Simulation summary

HSE06-D3(BJ)//r2SCAN+rVV10 predicts that the reaction BH3(g) + H* → BH2* + H2(g) (exchange with a surface group; the two bonds swap partners) at a surface Ge atom next to Ge on Si(001)-2x1:H (surface cell area 2.36 nm²) (remark: not checked against measurements) has a reaction energy after desorption of the gaseous product, relative to the separated reactants of -0.28 eV. rev-vdW-DF2 gives the Ta(CH3)_ads → Ta_ads + CH3_ads step on the Al-terminated Al3Ta(110) surface (remark: this method puts whole depositions too far uphill) a reaction energy relative to isolated adsorbed species, without coadsorbate interactions of 0.47 eV.